First-principles data

When reacted AlMe2Cl (split into CH2AlCl (on C), CH3 (on C) and H (on C)) on bare diamond(100), with symmetric dimers (2×1) (coverage 0.99 per nm²) is calculated with r2SCAN on r2SCAN+rVV10 geometries (remark: other products may be lower), the ΔE_vac (adsorbate-covered minus adsorbate-free surface) is -0.57 eV.
We ran r²SCAN on a near-interface H interstitial at coherently strained Al0.25Ga0.75As on GaAs(001) (2.8 Å into the Al0.25Ga0.75As from interface 1, bonded to 1 As + 1 Ga at charge +1, bonded to 1 Al at charge -1) (remark: one site in one model; one charge is only metastable; the same calculation in HSE06 missed its lab check) and found that its 0/-1 trap level above the GaAs valence band edge is -0.02 eV.